Computed values

tetragonal NaTlAl₂Te₄ in #97 by r2SCAN, of the electrons alone -> double refraction 0.105, index of refraction (n) 2.873
HgGa2Se4 in I-42m by r²SCAN -> r2SCAN-calculated ε_inf 7.82
CaRhP in Pnma by r2SCAN, from the Fermi surface -> average plasma frequency 3.16 eV
UFe2SiC in Cmcm by PBEsol -> mass per unit volume 10.37 g/cm^3, DOS at the Fermi level 1.25 per eV per atom
trigonal Sr₂Cu₂Ga in #164 by linear response in r2SCAN -> e-ph coupling parameter λ from the r²SCAN meta-GGA 0.31
orthorhombic KLa₂CuTeS₃ in #63 by PBEsol -> E_f -1.58 eV per atom
tetragonal ScHfN₂ in #141 by r²SCAN -> E_f -2.12 eV per atom
tetragonal K₂MgH₄ in #139, temperature: 600, bands: hse06, doping: 21 by Boltzmann transport at a constant relaxation time (r2SCAN's bands fitted to HSE06's, with spin-orbit coupling) -> thermoelectric power for 10²¹ holes/cm³ at 600 K assuming a constant relaxation time 169 uV/K, conductivity mass for p-type doping of 10²¹ cm⁻³ at 600 K 1.70 m₀, Fermi surface complexity factor at a hole concentration of 10²¹ cm⁻³ and 600 K 3.1, peak thermoelectric power factor (PF) for holes at 600 K with a constant relaxation time of 10 fs 47.1 μW/(cm K²), p-type PF_max (best axis, 600 K, τ = 10 fs) 62.8 μW/(cm K²), best-to-worst-axis S²σ ratio at 600 K, at the hole concentration that maximizes the best-axis S²σ 4.0
hexagonal gold(I) cyanide in #183 by optB86b-vdW -> V/N 16.7 Å³/atom
KVTeO6 in Pnma by r2SCAN+rVV10 -> static k value 32.0
Hf2PdSb3 in P-4m2 by r²SCAN -> intrinsic resistivity at 300 K 42.8 μΩ-cm
monoclinic KAcO₂ in #15 by r²SCAN -> mass per unit volume 6.27 g/cm^3, E_compound − E_competing phases -86 meV atom⁻¹, E_coh 5.29 eV per atom